Calculated properties

monoclinic ZrO₂ [P2₁/c], substitutional tin impurity at the zirconium site by DFT-r2SCAN (remark: this charge state isn't settled) -> Q_Bader(Sn), q = +2 2.60 e
the gas-phase reaction Ru(EtCp)2 + NH3 → Ru(EtCp)(NH2) + EtCpH by PBE0-D3(BJ) (remark: not checked against measurements) -> ΔH(298 K) of reaction 294.6 kJ/mol, molar reaction entropy Δ_rS_m at 298 K and 1 bar 66 J/(mol K)